Calculated properties

We ran r2SCAN+rVV10 on CoCu4In (F-43m) (+1.6% biaxial strain in the (001) plane) (remark: doubtful: the cells may be in different spin or electronic states, so their differences needn't come from the stated change) and found that its spin polarisation near the Fermi level is -54.87 % and its maximum local spin moment is 1.940 Bohr magnetons. When FePt₆Ni intermetallic (P4/mmm) (-2% (001) biaxial strain) is calculated with PBEsol (remark: doubtful), the spin polarisation near the Fermi level is -20.97 %. We ran PBEsol on Fe₃Ni₇ intermetallic (C2/m) (+4.5% (001) biaxial strain) and found that its spin polarisation near the Fermi level is -61.91 %, its maximum local spin moment is 2.909 Bohr magnetons, its energy relative to the unstrained structure is 44.94 meV/atom and its direction-averaged in-plane stress σip (positive for tension) is 13.62 GPa. When the manganese cobalt nickel boride MnCoNi₂B₄ (Pm) is calculated with PBEsol (remark: doubtful: the run may have ended in a false, metastable or unconverged electronic or spin state), the spin polarisation near the Fermi level is -0.73 % and the maximum local spin moment is 0.344 Bohr magnetons. When Co₂Sn₃ intermetallic (P4̄c2) is calculated with r2SCAN (remark: doubtful), the spin polarisation near the Fermi level is -28.16 % and the maximum local spin moment is 1.054 Bohr magnetons. We ran OFR2 on OsCl₂F₆ (R3̄) and found that its spin polarisation near the Fermi level is 99.15 % and its maximum local spin moment is 1.577 Bohr magnetons. When CoIr₂Pd₂ intermetallic (I4/mmm) is calculated with PBEsol, the spin polarisation near the Fermi level is -7.20 % and the maximum local spin moment is 0.841 Bohr magnetons. We ran mBEEF on gadolinium ditelluride (P4/nmm) (uniaxial strain ∥ [001]: +1%) and found that its spin polarisation near the Fermi level is -10.74 % and its maximum local spin moment is 6.844 Bohr magnetons. When the niobium molybdenum titanium oxide NbMoTi₂O₈ (C222) (-4.5% (001) biaxial strain) is calculated with MS2, the spin polarisation near the Fermi level is 69.13 % and the maximum local spin moment is 2.090 Bohr magnetons. When Mg₂Sc₂Co intermetallic (I4/mmm) (at a pressure of 4 GPa) is calculated with PBEsol, the spin polarisation near the Fermi level is 0.07 %, the magnetocrystalline anisotropy energy (MAE, easy axis positive) is 0.001 meV/atom, the magneto-crystalline anisotropy energy (MAE) per volume (positive values favour an easy axis) is 0.011 MJ/m³ and the μ_orb of the most magnetic element is 0.030 Bohr magnetons. When the iron tin germanide Fe₃Sn₂Ge (P6/mmm) (parallel spins) is calculated with LDA (remark: doubtful), the spin polarisation near the Fermi level is -40.08 %. We ran PBEsol on the cerium ruthenium aluminum carbide Ce₂Ru₂Al₂C (C2/m) and found that its spin polarisation near the Fermi level is 47.12 % and its maximum local spin moment is 0.373 Bohr magnetons. When PaAsSe (P4/nmm) is calculated with PBEsol (remark: doubtful), the spin polarisation near the Fermi level is 24.78 %. When Mn5PdCo6 (Cmmm) is calculated with r2SCAN, the spin polarisation near the Fermi level is -8.18 % and the maximum local spin moment is 3.396 Bohr magnetons. We ran vdW-DF-C09 on the cesium iridium fluoride CsIrF₆ (R3̄m) (uniaxial strain ∥ [0001]: +1.5%) and found that its spin polarisation near the Fermi level is -100 % and its maximum local spin moment is 1.167 Bohr magnetons. When Sn₂VSSe₅ (P3m1) is calculated with r2SCAN+D3(BJ), the spin polarisation near the Fermi level is 83.21 % and the maximum local spin moment is 1.579 Bohr magnetons. When MgZr₄Co₅ intermetallic (P4/mmm) is calculated with PBEsol, the spin polarisation near the Fermi level is -2.20 %, the magnetocrystalline anisotropy energy (MAE, easy axis positive) is -0.003 meV/atom, the magneto-crystalline anisotropy energy (MAE) per volume (positive values favour an easy axis) is -0.035 MJ/m³ and the μ_orb of the most magnetic element is 0.024 Bohr magnetons. When the rubidium molybdenum tungsten chloride Rb₂MoWCl₁₂ (R3̄m) is calculated with r2SCAN, the spin polarisation near the Fermi level is 87.03 % and the maximum local spin moment is 1.271 Bohr magnetons. When NbCo₆Ti₅ intermetallic (Cmmm) (at a pressure of 8 GPa) is calculated with mBEEF, the spin polarisation near the Fermi level is 58.43 % and the maximum local spin moment is 1.383 Bohr magnetons. When MnP₂Se₂ (P3̄m1) is calculated with rMS-RPBEl (remark: doubtful), the spin polarisation near the Fermi level is -29.83 %. When Ni₂Cu₄Al intermetallic (R3m) is calculated with HSE06 (remark: doubtful), the spin polarisation near the Fermi level is -10.63 %. We ran r2SCAN on Y₃CoZn₂ intermetallic (P4/mmm) (at a pressure of 2 GPa) and found that its spin polarisation near the Fermi level is -7.59 % and its maximum local spin moment is 1.500 Bohr magnetons. When the vanadium cobalt nickel silicide V₂CoNiSi₂ (P4̄m2) (+1% (001) biaxial strain) is calculated with optB88-vdW (remark: doubtful), the spin polarisation near the Fermi level is 41.49 %. When the chromium titanium hydride CrTiH₅ (Immm) is calculated with HSE06 (remark: doubtful), the spin polarisation near the Fermi level is -50.67 %. We ran PBEsol on Nb₃TaCo₄ intermetallic (P4/mmm) (remark: doubtful) and found that its spin polarisation near the Fermi level is 4.49 %. We ran PBEsol on Pt4NiCd (P4/mmm) (remark: doubtful) and found that its spin polarisation near the Fermi level is -21.22 %, its magnetocrystalline anisotropy energy (MAE, easy axis positive) is -0.020 meV/atom and its magneto-crystalline anisotropy energy (MAE) per volume (positive values favour an easy axis) is -0.219 MJ/m³. When FeWS₂Se₂ (C2/m) (using the SnWS₂Se₂ cell parameters) is calculated with r2SCAN (remark: doubtful), the spin polarisation near the Fermi level is -22.55 %. We ran PBEsol on Rb2VBr5 (I4mm) (-2.4% uniaxial strain along [001]) and found that its spin polarisation near the Fermi level is 100 %, its maximum local spin moment is 1.865 Bohr magnetons, its energy relative to the unstrained structure is 0.507 meV/atom and its longitudinal stress in uniaxial tension (+) or compression (−) is -0.187 GPa. We ran HLE17 on the strontium chromium nitride Sr₃Cr₂N₈ (R3̄m) and found that its spin polarisation near the Fermi level is -100 % and its maximum local spin moment is 1.315 Bohr magnetons. We ran LDA on Mn3Pd3Pt2Ni2 (P4mm) and found that its spin polarisation near the Fermi level is 0.24 % and its maximum local spin moment is 3.509 Bohr magnetons. When Sc₃RhCo₂ intermetallic (I4/mmm) (ordered I4/mmm structure with 56% unlike-atom pairs) is calculated with r2SCAN, the spin polarisation near the Fermi level is 16.83 % and the maximum local spin moment is 1.103 Bohr magnetons. We ran rev-vdW-DF2 on VSn2S3Te2Se (Cm) (on the lattice of TaSn2S3Te2Se) and found that its spin polarisation near the Fermi level is 52.26 % and its maximum local spin moment is 1.001 Bohr magnetons.